Computed values

According to ωB97X-D3(BJ), the gas-phase proton-transfer reaction SiF$_{2}$(NH$_{2}$)$_{2}$ + NH$_{3}$ → SiF(NH$_{2}$)$_{3}$ + HF has an entropy of activation at 298 K and 1 bar (singlet pathway, from separated reactants) of -166.8 J/(mol K) and a ZPE correction to the singlet barrier height measured from the isolated reactants of 2.6 kJ mol⁻¹.

According to ωB97X-D3(BJ), the gas-phase reaction MoH2Cp2 + Si(OH)(CH3)(OSiH3)2 → MoH(OSi(CH3)(OSiH3)2)Cp2 + H2 (second reactant: a molecular model of a silanol beside a methyl; surface modeled: a low-k organosilicate) has an entropy of activation at 298 K and 1 bar (singlet pathway, from separated reactants) of -199.7 J/(mol K) and a ZPE correction to the singlet barrier height measured from the isolated reactants of -6.2 kJ mol⁻¹.

At the ωB97X-D3(BJ) level, the gas-phase oxidative addition MoHCp(CO)2 + H2O → MoH2Cp(OH)(CO)2 shows an entropy of activation at 298 K and 1 bar (singlet pathway, from separated reactants) of -153.4 J/(mol K) and a ZPE correction to the singlet barrier height measured from the isolated reactants of -2.0 kJ mol⁻¹.

According to ωB97X-D3(BJ), the gas-phase ligand exchange Ru(Me-amd)2(CO)2 + SiH2I2 → Ru(Me-amd)I(CO)2 + SiH2IN(C(CH3)(NCH3))(CH3) (Me-amd: N,N'-dimethylacetamidinate) has an entropy of activation at 298 K and 1 bar (singlet pathway, from separated reactants) of -228.4 J/(mol K) and a ZPE correction to the singlet barrier height measured from the isolated reactants of 11.6 kJ mol⁻¹.

At the ωB97X-D3(BJ) level, the oxidative addition Pt(CH$_{3}$)$_{2}$(CO)$_{2}$(g) + GeH$_{4}$(g) → PtH(GeH$_{3}$)(CH$_{3}$)$_{2}$(CO)$_{2}$(g) shows an entropy of activation at 298 K and 1 bar (singlet pathway, from separated reactants) of -152.5 J/(mol K) and a ZPE correction to the singlet barrier height measured from the isolated reactants of 4.0 kJ mol⁻¹.

According to ωB97X-D3(BJ) (ωB97X-V for some structures), the gas-phase oxidative addition Ru(C6H6) + HBr → RuH(C6H6)Br (remark: spin-contaminated) has an entropy of activation at 298 K and 1 bar (singlet pathway, from separated reactants) of -110.6 J/(mol K) and a ZPE correction to the singlet barrier height measured from the isolated reactants of 1.2 kJ mol⁻¹.

At the ωB97X-D3(BJ) level, the gas-phase abstraction Rh(EtCp)(cod) + CH3 → Rh(cyclo[C(CH2CH2)CHCHCHCH])(cod) + CH4 (cod: 1,5-cyclooctadiene) shows a Δ‡S at 298 K and 1 bar (doublet PES, referenced to separated reactants) of -144.5 J/(mol K) and a vibrational zero-point component of Δ‡H on the doublet PES referenced to the separated reactants of -3.0 kJ mol⁻¹.

At the ωB97X-D3(BJ) level, the oxidative addition Mo(C$_{6}$H$_{6}$)(CO)$_{2}$(g) + SiH$_{2}$Cl$_{2}$(g) → Mo(SiH$_{2}$Cl)(C$_{6}$H$_{6}$)Cl(CO)$_{2}$(g) shows an entropy of activation at 298 K and 1 bar (singlet pathway, from separated reactants) of -190.8 J/(mol K) and a ZPE correction to the singlet barrier height measured from the isolated reactants of 5.3 kJ mol⁻¹.

According to ωB97X-D3(BJ), the gas-phase oxidative addition IrCp(CO) + GeH4 → IrH(GeH3)Cp(CO) has a standard entropy of activation at 298 K (p° = 1 bar) on the triplet surface with respect to infinitely separated reactants of -136.0 J/(mol K) and a change in zero-point energy on going from the free reactants to the triplet transition state of -0.5 kJ mol⁻¹.

According to ωB97X-D3(BJ), the gas-phase protolysis Rh(MeCp)(chd) + CH$_{3}$CH$_{2}$OH → Rh(CH$_{3}$CH$_{2}$O)(chd) + MeCpH (MeCpH: 1-methylcyclopentadiene, chd: 1,3-cyclohexadiene) has an entropy of activation at 298 K and 1 bar (singlet pathway, from separated reactants) of -173.0 J/(mol K) and a ZPE correction to the singlet barrier height measured from the isolated reactants of -10.9 kJ mol⁻¹.

At the ωB97X-D3(BJ) level, the gas-phase ligand exchange RhCl(PF3)2 + SiH2I2 → RhI(PF3)2 + SiH2ClI shows an entropy of activation at 298 K and 1 bar (singlet pathway, from separated reactants) of -199.6 J/(mol K) and a ZPE correction to the singlet barrier height measured from the isolated reactants of 3.6 kJ mol⁻¹.

According to ωB97X-D3(BJ), the gas-phase protolysis HfCl4 + CH3C(O)OH → Hf(CH3C(O)O)Cl3 + HCl has an entropy of activation at 298 K and 1 bar (singlet pathway, from separated reactants) of -166.7 J/(mol K) and a ZPE correction to the singlet barrier height measured from the isolated reactants of -11.3 kJ mol⁻¹.

At the ωB97X-D3(BJ) level, the gas-phase protolysis SiI3CH3 + HI → SiI4 + CH4 shows an entropy of activation at 298 K and 1 bar (singlet pathway, from separated reactants) of -150.6 J/(mol K) and a ZPE correction to the singlet barrier height measured from the isolated reactants of 3.6 kJ mol⁻¹.

At the ωB97X-D3(BJ) level, the metathesis reaction MoH$_{2}$Cl$_{2}$ + BH$_{3}$ → MoH$_{3}$Cl + BH$_{2}$Cl in the gas phase shows a standard entropy of activation at 298 K (p° = 1 bar) on the triplet surface with respect to infinitely separated reactants of -143.3 J/(mol K) and a change in zero-point energy on going from the free reactants to the triplet transition state of 12.0 kJ mol⁻¹.

At the ωB97X-D3(BJ) level, the gas-phase protolysis TaClF4 + HCl → TaCl2F3 + HF shows an entropy of activation at 298 K and 1 bar (singlet pathway, from separated reactants) of -150.3 J/(mol K) and a ZPE correction to the singlet barrier height measured from the isolated reactants of 0.9 kJ mol⁻¹.

At the ωB97X-D3(BJ) level, the gas-phase proton-transfer reaction Sn(CH$_{3}$)$_{2}$(NH$_{2}$)$_{2}$ + NH$_{3}$ → Sn(CH$_{3}$)(NH$_{2}$)$_{3}$ + CH$_{4}$ shows an entropy of activation at 298 K and 1 bar (singlet pathway, from separated reactants) of -155.2 J/(mol K) and a ZPE correction to the singlet barrier height measured from the isolated reactants of -4.0 kJ mol⁻¹.

At the ωB97X-D3(BJ) level, the gas-phase proton-transfer reaction SiH$_{2}$I$_{2}$ + HBr → SiH$_{2}$BrI + HI shows an entropy of activation at 298 K and 1 bar (singlet pathway, from separated reactants) of -135.7 J/(mol K) and a ZPE correction to the singlet barrier height measured from the isolated reactants of -0.1 kJ mol⁻¹.

According to ωB97X-D3(BJ), the gas-phase protolysis Pt(CH3O)(CH3)(cod) + CH3OH → Pt(CH3O)2(cod) + CH4 (cod: 1,5-cyclooctadiene) has an entropy of activation at 298 K and 1 bar (singlet pathway, from separated reactants) of -178.8 J/(mol K) and a ZPE correction to the singlet barrier height measured from the isolated reactants of -8.4 kJ mol⁻¹.

According to ωB97X-D3(BJ), the addition VOCl$_{3}$(g) + HI(g) → V(OH)Cl$_{3}$I(g) has an entropy of activation at 298 K and 1 bar (singlet pathway, from separated reactants) of -143.0 J/(mol K) and a ZPE correction to the singlet barrier height measured from the isolated reactants of -1.0 kJ mol⁻¹.

According to ωB97X-D3(BJ), the gas-phase reaction MoCp2 + Si(OH)2(OSiH3)2 → MoH(OSi(OH)(OSiH3)2)Cp2 (second reactant: a molecular model of a geminal silanol; surface modeled: silica) has a standard entropy of activation at 298 K (p° = 1 bar) on the triplet surface with respect to infinitely separated reactants of -206.8 J/(mol K) and a change in zero-point energy on going from the free reactants to the triplet transition state of -0.8 kJ mol⁻¹.

At the ωB97X-D3(BJ) level, the gas-phase abstraction Ir(EtCp)(CO)2 + O → Ir(cyclo[C(CH2CH2)CHCHCHCH])(CO)2 + OH shows a standard entropy of activation at 298 K (p° = 1 bar) on the triplet surface with respect to infinitely separated reactants of -134.9 J/(mol K) and a change in zero-point energy on going from the free reactants to the triplet transition state of -15.8 kJ mol⁻¹.

At the PBE0-D3(BJ) level, the gas-phase reaction Al(Me-amd)(CH3)2 → Al(CH3NC(CH2)NCH3)(CH3) + CH4 (Me-amd: N,N'-dimethylacetamidinate) (remark: the same calculation in ωB97M-V missed its lab check on main-group barriers) shows an entropy of activation at 298 K and 1 bar for a single step of -38 J/(mol K).

At the ωB97X-D3(BJ) level, the gas-phase protolysis GeH2(OCH3)2 + CH3OH → GeH(OCH3)3 + H2 shows an entropy of activation at 298 K and 1 bar (singlet pathway, from separated reactants) of -165.9 J/(mol K) and a ZPE correction to the singlet barrier height measured from the isolated reactants of -6.5 kJ mol⁻¹.

According to ωB97X-D3(BJ), the gas-phase reaction WBr5 + CH3OH → W(CH3O)Br4 + HBr has a Δ‡S at 298 K and 1 bar (doublet PES, referenced to separated reactants) of -169.3 J/(mol K) and a vibrational zero-point component of Δ‡H on the doublet PES referenced to the separated reactants of -10.1 kJ mol⁻¹.

According to ωB97X-D3(BJ), the gas-phase reaction Hf(CH3)2Cp2 + SiH3OSiOSiH3 → Hf(Si(CH3)(OSiH3)2)(CH3)Cp2 (second reactant: a molecular model of a twofold Si, which is a silylene; surface modeled: silica) has an entropy of activation at 298 K and 1 bar (singlet pathway, from separated reactants) of -202.5 J/(mol K) and a ZPE correction to the singlet barrier height measured from the isolated reactants of 6.4 kJ mol⁻¹.

According to ωB97X-D3(BJ), the gas-phase protolysis Si(CH3)(OCH3)3 + CH3OH → Si(OCH3)4 + CH4 has an entropy of activation at 298 K and 1 bar (singlet pathway, from separated reactants) of -195.0 J/(mol K) and a ZPE correction to the singlet barrier height measured from the isolated reactants of -2.5 kJ mol⁻¹.

At the ωB97X-D3(BJ) level, the protonolysis reaction MoI4 + (CH3)2NNH2 → Mo(CH3N(CH3)NH)I3 + HI in the gas phase shows a standard entropy of activation at 298 K (p° = 1 bar) on the triplet surface with respect to infinitely separated reactants of -186.9 J/(mol K) and a change in zero-point energy on going from the free reactants to the triplet transition state of 2.3 kJ mol⁻¹.

At the ωB97X-D3(BJ) level, the metathesis reaction GaH$_{2}$F + SiH$_{4}$ → GaH$_{3}$ + SiH$_{3}$F in the gas phase shows an entropy of activation at 298 K and 1 bar (singlet pathway, from separated reactants) of -136.7 J/(mol K) and a ZPE correction to the singlet barrier height measured from the isolated reactants of 9.3 kJ mol⁻¹.

At the ωB97X-D3(BJ) level, gas-phase abstraction from Sn(CH$_{3}$)$_{4}$ by CF$_{3}$ to form Sn(CH$_{2}$)(CH$_{3}$)$_{3}$ and CHF$_{3}$ shows a Δ‡S at 298 K and 1 bar (doublet PES, referenced to separated reactants) of -135.5 J/(mol K) and a vibrational zero-point component of Δ‡H on the doublet PES referenced to the separated reactants of -11.0 kJ mol⁻¹.

At the ωB97X-D3(BJ) level, the gas-phase reaction Mo(cyclo[CH2CHCHCHCHCHCH])(CO)2 + Si(OH)(OSiH3)3 → MoH(OSi(OSiH3)3)(cyclo[CH2CHCHCHCHCHCH])(CO)2 (second reactant: a molecular model of a lone silanol; surface modeled: silica) shows an entropy of activation at 298 K and 1 bar (singlet pathway, from separated reactants) of -215.8 J/(mol K) and a ZPE correction to the singlet barrier height measured from the isolated reactants of -6.2 kJ mol⁻¹.

At the ωB97X-D3(BJ) level, the protonolysis reaction WCl$_{6}$ + (CH$_{3}$)$_{3}$CNH$_{2}$ → W((CH$_{3}$)$_{3}$CNH)Cl$_{5}$ + HCl in the gas phase shows an entropy of activation at 298 K and 1 bar (singlet pathway, from separated reactants) of -176.2 J/(mol K) and a ZPE correction to the singlet barrier height measured from the isolated reactants of 3.6 kJ mol⁻¹.

According to ωB97X-D3(BJ), gas-phase abstraction from Ti(CH$_{3}$)Cl$_{3}$ by CH$_{3}$ to form Ti(CH$_{3}$)Cl$_{2}$ and CH$_{3}$Cl has a Δ‡S at 298 K and 1 bar (doublet PES, referenced to separated reactants) of -114.7 J/(mol K) and a vibrational zero-point component of Δ‡H on the doublet PES referenced to the separated reactants of 9.7 kJ mol⁻¹.